Simulation summary

[DFT-r2SCAN] Hf6PSn2 (space group #189): resistivity times mean free path along worst axis = 65.3 ×10⁻¹⁶ Ω m²
[DFT-r2SCAN] Ga3Gd5 (space group #130): resistivity times mean free path along worst axis = 137 ×10⁻¹⁶ Ω m²